Calculations on SrIrAs (P2$_{1}$3) with r²SCAN yield a field gradient Vzz (Ir) of 24.4 ×10²¹ V/m² and a field gradient's asymmetry (Ir) of 0.00.
With r²SCAN, we obtain for Ba$_{2}$Au$_{2}$HgH$_{6}$ (C2/m) a field gradient Vzz (Au) of 71.2 ×10²¹ V/m² and a field gradient's asymmetry (Au) of 0.74.
With r²SCAN, we obtain for PuOsB$_{4}$ (Pbam) a field gradient Vzz (Os) of -6.84 ×10²¹ V/m², a field gradient's asymmetry (Os) of 0.90, a quadrupole coupling size (Os) of 142 MHz and a highest NQR line (Os) of 80.1 MHz.
With r²SCAN, we obtain for Fe$_{4}$Pd$_{7}$Pt (P$\bar{1}$) a field gradient Vzz (Pt) of 6.99 ×10²¹ V/m² and a field gradient's asymmetry (Pt) of 0.53.
With r²SCAN, we obtain for BaGdAuS3 (Cmcm) a field gradient Vzz (Au) of -13.5 ×10²¹ V/m², a field gradient's asymmetry (Au) of 0.74, a quadrupole coupling size (Au) of 178 MHz and a highest NQR line (Au) of 96.8 MHz.
Calculations on Cr$_{2}$RhPt (I$\bar{4}$m2) with r²SCAN yield a field gradient Vzz (Pt) of -7.77 ×10²¹ V/m² and a field gradient's asymmetry (Pt) of 0.11.
With r²SCAN, we obtain for BaSr$_{4}$Zn (P4/mmm) a field gradient Vzz (Ba) of -5.63 ×10²¹ V/m², a quadrupole coupling size (Ba) of 32.1 MHz, a highest NQR line (Ba) of 16.1 MHz, a field gradient Vzz (Zn) of 0.31 ×10²¹ V/m², a quadrupole coupling size (Zn) of 0.921 MHz and a highest NQR line (Zn) of 0.276 MHz.
Calculations on NiIr2 (P-3m1) with r²SCAN yield a field gradient Vzz (Ni) of 0.47 ×10²¹ V/m², a quadrupole coupling size (Ni) of 1.86 MHz, a highest NQR line (Ni) of 0.928 MHz, a field gradient Vzz (Ir) of 2.26 ×10²¹ V/m² and a field gradient's asymmetry (Ir) of 0.00.
Calculations on Pd$_{2}$AuSb (P4/mmm) with r²SCAN yield a field gradient Vzz (Au) of 6.15 ×10²¹ V/m² and a field gradient's asymmetry (Au) of 0.00.
Calculations on Sc$_{3}$PtAl$_{3}$Sn$_{2}$ (P$\bar{6}$2m) with r²SCAN yield a field gradient Vzz (Pt) of -4.06 ×10²¹ V/m² and a field gradient's asymmetry (Pt) of 0.00.
With r²SCAN, we obtain for Y4IrPd2 (R-3m) a field gradient Vzz (Ir) of 3.21 ×10²¹ V/m², a field gradient's asymmetry (Ir) of 0.00, a quadrupole coupling size (Ir) of 63.4 MHz and a highest NQR line (Ir) of 31.7 MHz.
Calculations on Y$_{2}$MgPt$_{2}$ (P4/mbm) with r²SCAN yield a field gradient Vzz (Pt) of 15.7 ×10²¹ V/m² and a field gradient's asymmetry (Pt) of 0.25.
Calculations on Sc$_{2}$AuZn$_{16}$ (R3m) with r²SCAN yield a field gradient Vzz (Au) of -4.84 ×10²¹ V/m², a field gradient's asymmetry (Au) of 0.00, a quadrupole coupling size (Au) of 64.1 MHz and a highest NQR line (Au) of 32.0 MHz.
Calculations on Ca$_{2}$AuAl$_{7}$ (P$\bar{4}$m2) with r²SCAN yield a field gradient Vzz (Au) of -10.7 ×10²¹ V/m² and a field gradient's asymmetry (Au) of 0.00.
With r²SCAN+rVV10, we obtain for Fr$_{2}$AuI$_{7}$ (I4/mmm) a field gradient Vzz (Au) of 12.6 ×10²¹ V/m², a field gradient's asymmetry (Au) of 0.00, a quadrupole coupling size (Au) of 167 MHz and a highest NQR line (Au) of 83.7 MHz.
Calculations on LaPdPt$_{2}$ (R$\bar{3}$m) with r²SCAN yield a field gradient Vzz (Pt) of -27.2 ×10²¹ V/m² and a field gradient's asymmetry (Pt) of 0.62.
With r²SCAN, we obtain for SrScZrPt$_{2}$ (I$\bar{4}$m2) a field gradient Vzz (Pt) of -21.9 ×10²¹ V/m² and a field gradient's asymmetry (Pt) of 0.16.
Calculations on Tm2Au2Sn (P42/mnm) with r²SCAN yield a field gradient Vzz (Au) of 8.95 ×10²¹ V/m², a field gradient's asymmetry (Au) of 1, a quadrupole coupling size (Au) of 118 MHz and a highest NQR line (Au) of 68.2 MHz.
Calculations on NiRuIr (Ama2) with r²SCAN yield a field gradient Vzz (Ir) of -4.88 ×10²¹ V/m², a field gradient's asymmetry (Ir) of 0.35, a quadrupole coupling size (Ir) of 96.3 MHz and a highest NQR line (Ir) of 49.2 MHz.
With r²SCAN, we obtain for PdAuF5 (C2/c) a field gradient Vzz (Au) of -10.8 ×10²¹ V/m², a field gradient's asymmetry (Au) of 0.83, a quadrupole coupling size (Au) of 143 MHz and a highest NQR line (Au) of 79.3 MHz.
With r²SCAN+rVV10, we obtain for BaSrIrCu (R3m) a field gradient Vzz (Ir) of 16.8 ×10²¹ V/m², a field gradient's asymmetry (Ir) of 0.00, a quadrupole coupling size (Ir) of 331 MHz and a highest NQR line (Ir) of 166 MHz.
With r²SCAN, we obtain for Ta$_{5}$W$_{4}$Au (P4/mmm) a field gradient Vzz (Au) of -10.4 ×10²¹ V/m², a field gradient's asymmetry (Au) of 0.00, a quadrupole coupling size (Au) of 138 MHz and a highest NQR line (Au) of 69.0 MHz.
Calculations on YPd2Pt3 (P6/mmm) with r²SCAN yield a field gradient Vzz (Pt) of -16.5 ×10²¹ V/m² and a field gradient's asymmetry (Pt) of 0.94.
Calculations on Ba$_{5}$Au$_{2}$Ga$_{2}$ (Cmce) with r²SCAN yield a field gradient Vzz (Au) of 14.7 ×10²¹ V/m², a field gradient's asymmetry (Au) of 0.55, a quadrupole coupling size (Au) of 194 MHz and a highest NQR line (Au) of 102 MHz.